- Si, Te-As pair (Te<sub>Si</sub>–As<sub>Si</sub>), most favourable atomic arrangement for each defect charge: r²SCAN (remark: the pair may not be bound) relaxation volume in charge state +2 with the Fermi level at the valence band maximum 17.8 Å^3, Ω<sub>rel</sub> for q = +2 with E<sub>F</sub> at the conduction-band minimum 12.1 Å^3, dE_f/dε_∥ ((001) biaxial strain, tension positive, charge state +2, E<sub>F</sub> = E<sub>VBM</sub>) -136 meV/%, strain sensitivity of the defect formation energy under [110] uniaxial tensile stress, signed minimum over orientations (q = +2, Fermi level at VBM) -92 meV/%, max. dE_f/dε over orientations (uniaxial stress ∥ [110], tensile ε > 0, q = +2, E<sub>F</sub> = E<sub>VBM</sub>) -35 meV/%
- vapor-phase GeH2 insertion into a bond of TiI4 producing Ti(GeH2I)I3: PBE0-D3(BJ)//ωB97X-D3(BJ) (remark: the same calculation in ωB97M-V missed its lab check on activation energies) TS enthalpy at 298 K relative to separated reactants (singlet pathway, step 2 of 2) -129.4 kJ/mol
- amorphous indium-gallium oxide (3:1 In:Ga), random atom, defect-free: LAK ΔSCF on r2SCAN geometries (remark: not checked against measurements; a learned potential made the glass) site-averaged O 1s CLS in 3-fold indium coordination (11 sites, site BE minus mean O BE in the defect-free film) -0.29 eV, O 1s XPS binding energy shift from the oxygen average of the defect-free film, mean of the 16 sites coordinated to 3 In and 1 Ga 0.32 eV, site-averaged O 1s CLS in 4-fold indium coordination (11 sites, site BE minus mean O BE in the defect-free film) 0.07 eV, O 1s XPS binding energy shift from the oxygen average of the defect-free film, mean of the 8 sites coordinated to 1 In and 2 Ga 0.04 eV
- cation-codoped polar orthorhombic ZrO<sub>2</sub> containing Ba (3.12% of cation sites) and Ta (6.25% of cation sites), zero stress, single Zr<sub>29</sub>Ta<sub>2</sub>BaO<sub>64</sub> SQS cell, homogeneous polarization switching with polar and spacer layers interchanged: HSE06 on r2SCAN+rVV10 geometries computed energy gap (at the transition state) 5.4 eV
- SiO<sub>2</sub>(101) (α-cristobalite, 4.9 single silanols/nm²), band of the O-H stretch of weakly hydrogen-bonded OH bonded to Si (one mode per cell) at the reacting site after the step Ga-O-H* + HfCl4 → Ga-O-HfCl3* + HCl (earlier: GaMe3 binds at O-H and loses Me as CH4, then H2O replaces the grafted group's Me with OH, releasing CH4 (twice)), lateral cell size 1.6 nm²: r2SCAN+rVV10 (remark: not checked against measurements; the product may have lower forms) IR intensity per cell from the dynamic dipole normal to the surface 20 km/mol
- AlRh (Pm-3m, No. 221), vacancy-mediated Bi diffusion, substitutional on the Rh site, paired with V_Rh: RPBE on r2SCAN geometries (remark: the same calculation in r2SCAN missed its lab check; may not be converged with the cell's size; an upper bound) activation energy of diffusion at a fixed vacancy concentration 2.66 eV
- hydroxylated monoclinic-phase HfO<sub>2</sub>(-111) at 2.3 terminal plus 2.3 bridging OH per nm², reaction O-H* + AlBr3 → O-AlBr2* + HBr (first ligand exchange), periodic cell with a 1.31 nm² cross section: rev-vdW-DF2//r2SCAN+rVV10 (remark: not checked against measurements; other bonds change too; that state lies past the path's highest saddle) energy change on reactant adsorption (adsorbed minus separated) -2.91 eV
- a-InGaZnO<sub>4</sub> (6.9 OH/nm²), band of the Ga-O stretch of OH bonded to Ga (2 modes per cell) at the reacting site after the step O-GaMe2* + H2O → O-GaMe(OH)* + CH4 (earlier: GaMe3 binds at O-H and loses Me as CH4), lateral cell size 1.2 nm²: rev-vdW-DF2 (remark: one small patch, and a learned potential made the glass; the product may have lower forms) mean length of the bonds involved in the stretch 1.834 Å
- near-interface N_Si in SiO<sub>2</sub>/4H-SiC (polar faces), 0.6 Å deep in 4H-SiC from interface 2, SiO<sub>2</sub> on the (000-1) C face, 4-fold C-coordinated site: HSE (remark: one site in one model; this method missed its lab check) isotropic hyperfine constant a<sub>iso</sub> for C-13 on the atom carrying the most spin, charge state -2 119.6 MHz
- amorphous SiO2 on amorphous InGaZnO4, Zn atom (bonded to 3 O at 1.90 to 2.07 Å and 1 N at 2.00 Å; bonded to the added N; 1.1 Å into the amorphous InGaZnO4 from the interface) at an O vacancy with added N (charge -1; at the interface) in a stack: r2SCAN ΔSCF on HSE06 geometries (remark: atoms' shifts narrowly missed their lab check; one small model of the interface; includes a wider rearrangement of the stack) Zn 2p chemical shift from the average binding energy in the bulk-like region of the amorphous InGaZnO<sub>4</sub> in the absence of the defect -0.44 eV
- 3C-SiC (F-43m, No. 216), Sn incorporated on the C sublattice (Sn<sub>C</sub>), 1 × 10^20 defects per cm^3, each with charge +2 and 2 unpaired electrons, no phonon scattering by free carriers: HSE06 (partly with r2SCAN force constants) + T-matrix and Boltzmann transport (remark: the same calculation in r2SCAN missed its lab check on dopants that give free carriers; the defect's scattering is probably a little low; leaves out scattering by the defect's spin or reorientation; may not be converged in the phonon mesh; rough, as its electronic state depends on the k-points) κ<sub>L</sub> (300 K, defect IFC perturbation only) 216 W/m·K
- bare Mo(110), C atom (in C2H6N; bonded to 3 H and N; one of 2 alike) of reacted W(NtBu)2(NMe2)2 (split into C10H24N3W (on Mo) and C2H6N (on Mo)), coverage 0.65 per nm²: r2SCAN+rVV10 (remark: other products may be lower) C–H bond length 1.10 Å, C–N bond length 1.47 Å, height relative to the topmost heavy atom of the surface before adsorption 2.7 Å
- β-Si3N4(0001) with 6.0 NH2 and 6.0 NH per nm², band of the Si-N stretch of NH2 bonded to Si (3 modes per cell) at the reacting site before the step N-H* + Ru(EtCp)(dmpd) → N-Ru(EtCp)* + Hdmpd (dmpd = 2,4-dimethylpentadienyl), 1.5 nm² cell: GGA-PBEsol (remark: not checked against measurements) IR intensity per cell from the dynamic dipole normal to the surface 25 km/mol
- ordered GeSe<sub>0.25</sub>S<sub>0.75</sub> (P-1, No. 2), Pd interstitial (Pd<sub>i</sub>), chemically ordered alloy: r2SCAN+rVV10 with HSE06 band edges (remark: a lower state may be missing; a charge may not be stable; such peaks were too low in GaN) peak photon energy emitted if electron capture by the +1 charge state is radiative 0.96 eV
- WN (Pm-3m, No. 221), O<sub>i</sub> diffusion, stable configuration: substitutional O on the N sublattice plus the ejected N atom: r²SCAN (remark: not checked against measurements; the lowest interstitial has a host atom off its site, which may take a high barrier to reach; in the undisturbed crystal it would dissolve less, bind to vacancies much more strongly and perhaps move faster; the barrier for three-dimensional diffusion is at rougher settings; one hop wasn't confirmed by a DFT saddle, so a barrier may be higher; a lower path may have been missed; reaching this path from the most stable site may cost more) E<sub>m</sub> (3D diffusion, without ZPE) 5.87 eV, 3D migration energy barrier E<sub>m</sub> with zero-point correction 5.87 eV
- amorphous indium-zinc oxide (5:1 In:Zn), In atom (bonded to 4 O and 1 H; to 4 O without the defect; 2.01 Å from the defect) at interstitial H (charge -1; as H on metal; nearest metals Zn at 1.8 Å, In at 2.0 Å, In at 3.3 Å, In at 3.3 Å and In at 3.4 Å): r²SCAN (remark: not checked against measurements; a learned potential made the glass; usually not the lowest form at this charge; without the cell's charged background, about 0.2 eV higher per unit of positive charge; with the core hole its sign may differ) In 1s XPS binding energy shift (initial-state approximation) referenced to the mean of all In sites in the defect-free film 0.09 eV, ΔE<sub>B</sub>(In 1s, initial state) with respect to the same site in the defect-free cell -0.21 eV